DFT results

## CuHgBa2 (No. 160)
TPSS results
electronic density of states near the Fermi level (within about 0.2 eV): 0.875 states/eV per atom
mean Fermi velocity ⟨vF⟩: 3.672 10⁵ m/s

## LaZn3Ca2 (No. 123)
r2SCAN results
electronic density of states near the Fermi level (within about 0.2 eV): 0.804 states/eV per atom
ħω_p (directional average): 4.144 eV
in-plane Drude plasma frequency: 4.453 eV
Drude plasma energy ħω_p along the c axis: 3.445 eV
direction-averaged ρλ: 14.21 10⁻¹⁶ Ω m²
ρλ perpendicular to the c-axis: 12.17 10⁻¹⁶ Ω m²